Calculated properties

## MnSnO4 in I41md, temperature: 300
Boltzmann equation in r2SCAN results
remark: without scattering by spins
Tr(κL)/3 (r2SCAN, T = 300 K): 19.25 W/mK
lowest directional κL at 300 K (r2SCAN, phonon BTE): 16.55 W/mK
ratio of largest to smallest principal lattice thermal conductivity at 300 K from the phonon Boltzmann equation at the r²SCAN level: 1.49

## wurtzite-stannite Cu2MgSiS4
r2SCAN+rVV10 results
incompressibility: 83 GPa